Q: What does ωB97M-V/SMD//B3LYP-D4 with no outer waters give for [Zn(C2H4NO2)(H2O)4]⁺(aq) (octahedral, singlet, ligand bound by 1 amine N and 1 carboxyl O; ligand, in any protonation state: glycinate)?
A: The HOMO energy level (E_HOMO) is -9.954 eV, the LUMO energy level (E_LUMO, potentially a diffuse state) is 0.425 eV, the ΔE_solv (continuum model) is -431.0 kJ/mol and the dipole moment relative to the centre of mass is 19.62 D.

Q: What does ωB97M-V/SMD//B3LYP-D4 with no outer waters give for C7H5N2⁻ in water (singlet; ligand, in any protonation state: benzimidazole)?
A: The HOMO energy level (E_HOMO) is -7.773 eV, the LUMO energy level (E_LUMO, potentially a diffuse state) is 1.339 eV, the ΔE_solv (continuum model) is -243.6 kJ/mol and the dipole moment relative to the centre of mass is 5.14 D.

Q: What does ωB97M-V/SMD//B3LYP-D4 with no outer waters give for the aqueous [WO2(C6H5O3)(OH)(H2O)] complex (distorted octahedral, singlet, ligand bound by 1 carbonyl O and 1 phenolic O; ligand, in any protonation state: maltolate)?
A: The HOMO energy level (E_HOMO) is -8.988 eV, the LUMO energy level (E_LUMO, potentially a diffuse state) is 0.172 eV, the ΔE_solv (continuum model) is -142.2 kJ/mol and the net dipole moment is 17.71 D.

Task: estimate the ωB97M-V/SMD//B3LYP-D4 with no outer waters result for the aqueous [Cd(SO4)(H2O)5] complex (octahedral, singlet, ligand bound by 1 sulfuryl O; ligand, in any protonation state: sulfate).
Answer: HOMO energy level (E_HOMO) -9.841 eV, LUMO energy level (E_LUMO, potentially a diffuse state) 0.380 eV, ΔE_solv (continuum model) -339.1 kJ/mol and net dipole moment 26.02 D

Task: estimate the ωB97M-V/SMD//B3LYP-D4 with no outer waters result for [In(HCO3)(OH)(H2O)4]⁺(aq) (octahedral, singlet, ligand bound by 1 O, protonated at O; ligand, in any protonation state: carbonate).
Answer: HOMO energy level (E_HOMO) -10.877 eV, LUMO energy level (E_LUMO, potentially a diffuse state) 0.093 eV, ΔE_solv (continuum model) -384.8 kJ/mol and dipole moment relative to the centre of mass 2.63 D

Task: estimate the ωB97M-V/SMD//B3LYP-D4 with no outer waters result for the aqueous [Hf(SO3)(OH)2(H2O)3] complex (pentagonal bipyramidal, singlet, ligand bound by 2 O; ligand, in any protonation state: sulfite).
Answer: HOMO energy level (E_HOMO) -9.197 eV, LUMO energy level (E_LUMO, potentially a diffuse state) 0.603 eV, ΔE_solv (continuum model) -252.1 kJ/mol and net dipole moment 17.78 D

Q: What does ωB97M-V/SMD//B3LYP-D4 with no outer waters give for the aqueous [NbF5(H2O)2] complex (pentagonal dipyramidal, spin singlet)?
A: The HOMO energy level (E_HOMO) is -12.883 eV, the LUMO energy level (E_LUMO, potentially a diffuse state) is -0.585 eV, the ΔE_solv (continuum model) is -95.7 kJ/mol and the net dipole moment is 5.91 D.

Q: What does ωB97M-V/SMD//B3LYP-D4 with no outer waters give for [CeF6]³⁻(aq) (octahedral coordination, spin doublet)?
A: The HOMO energy level (E_HOMO) is -6.780 eV, the LUMO energy level (E_LUMO, potentially a diffuse state) is 0.744 eV, the ΔE_solv (continuum model) is -1743.6 kJ/mol and the dipole moment relative to the centre of mass is 0.02 D.

Q: What does ωB97M-V/SMD//B3LYP-D4 with no outer waters give for aqueous-phase [Cu(CH2N5)2]− (linear, singlet, ligand bound by 2 ring N; ligand, in any protonation state: 5-aminotetrazolate)?
A: The HOMO energy level (E_HOMO) is -8.671 eV, the LUMO energy level (E_LUMO, potentially a diffuse state) is 1.065 eV, the ΔE_solv (continuum model) is -256.9 kJ/mol and the dipole moment relative to the centre of mass is 8.49 D.

Q: What does ωB97M-V/SMD//B3LYP-D4 with no outer waters give for [Ga(C3H4N2)(OH)(H2O)4]2+ in water (octahedral, singlet, ligand bound by 1 ring N, protonated at ring N; ligand, in any protonation state: imidazole)?
A: The HOMO energy level (E_HOMO) is -9.648 eV, the LUMO energy level (E_LUMO, potentially a diffuse state) is 0.337 eV, the ΔE_solv (continuum model) is -852.2 kJ/mol and the dipole moment relative to the centre of mass is 3.81 D.

Q: What does ωB97M-V/SMD//B3LYP-D4 with no outer waters give for aqueous [SnF(H2O)3]⁺ (distorted seesaw, singlet)?
A: The HOMO energy level (E_HOMO) is -10.162 eV, the LUMO energy level (E_LUMO, potentially a diffuse state) is 0.566 eV, the ΔE_solv (continuum model) is -357.5 kJ/mol and the dipole moment relative to the centre of mass is 11.25 D.

Q: What does ωB97M-V/SMD//B3LYP-D4 with no outer waters give for the aqueous [WO2(C3H3O4)(OH)(H2O)] complex (distorted octahedral, singlet, ligand bound by 2 carboxyl O, protonated at carboxyl O; ligand, in any protonation state: malonate)?
A: The HOMO energy level (E_HOMO) is -10.873 eV, the LUMO energy level (E_LUMO, potentially a diffuse state) is 0.551 eV, the ΔE_solv (continuum model) is -172.4 kJ/mol and the net dipole moment is 15.57 D.

Q: What does ωB97M-V/SMD//B3LYP-D4 with no outer waters give for aqueous [Hg(CH3N5)(OH)(H2O)2]⁺ (distorted seesaw, singlet, ligand bound by 1 ring N, protonated at ring N; ligand, in any protonation state: 5-aminotetrazolate)?
A: The HOMO energy level (E_HOMO) is -9.902 eV, the LUMO energy level (E_LUMO, potentially a diffuse state) is 0.341 eV, the ΔE_solv (continuum model) is -343.8 kJ/mol and the dipole moment relative to the centre of mass is 16.53 D.

Q: What does ωB97M-V/SMD//B3LYP-D4 with no outer waters give for aqueous-phase [As(C2O4)(OH)4]− (octahedral, singlet, ligand bound by 2 carboxyl O; ligand, in any protonation state: oxalate)?
A: The HOMO energy level (E_HOMO) is -10.352 eV, the LUMO energy level (E_LUMO, potentially a diffuse state) is 0.595 eV, the ΔE_solv (continuum model) is -265.9 kJ/mol and the dipole moment relative to the centre of mass is 10.51 D.

Task: estimate the ωB97M-V/SMD//B3LYP-D4 with no outer waters result for [Fe(CH2O2)(OH)(H2O)4]2+ in water (octahedral, sextet, ligand bound by 1 carboxyl O, protonated at carboxyl O; ligand, in any protonation state: formate).
Answer: HOMO energy level (E_HOMO) -11.545 eV, LUMO energy level (E_LUMO, potentially a diffuse state) -1.889 eV, ΔE_solv (continuum model) -919.3 kJ/mol and dipole moment relative to the centre of mass 12.00 D

Q: What does ωB97M-V/SMD//B3LYP-D4 with no outer waters give for the [CoF5(H2O)]²⁻ dianion in the aqueous phase (octahedral, spin multiplicity 1) (remark: a species may have a lower form)?
A: The HOMO energy level (E_HOMO) is -10.483 eV, the LUMO energy level (E_LUMO, potentially a diffuse state) is 0.830 eV, the ΔE_solv (continuum model) is -965.7 kJ/mol and the dipole moment relative to the centre of mass is 8.76 D.